r²SCAN+rVV10 run on GaSb3STe5 [R3m] finished: atomic volume = 29.7 A^3/atom
N12 run on AlCd2LiSe4 [I-42m] finished: atomic volume = 25.6 A^3/atom